* cubic ordered Mg0.25Zn0.75Se [P-43m, No. 215], on the lattice of MgZn3S4: DFT-HSE06 theoretical band gap 3.3 eV
* hexagonal YAlSi [P-6m2, No. 187]: r²SCAN+D3(BJ)-ATM (remark: doubtful) Drude plasma energy (in the basal plane) 2.126 eV, Drude plasma energy (along c) 2.022 eV, resistivity times mean free path, ρλ (along c) 64.98 10⁻¹⁶ Ω m²
* tetragonal ordered Mg0.25Cd0.25Hg0.5Se [I-42m, No. 121], -0.8% uniaxial strain along [100]: DFT-r2SCAN energy relative to the unstrained cell 0.131 meV/atom, uniaxial stress, positive in tension -0.183 GPa
* SnO2 [C2/m]: DFT-r2SCAN static permittivity 11 [expt.: SnO2 (P42/mnm): static permittivity 9 (ceramic)]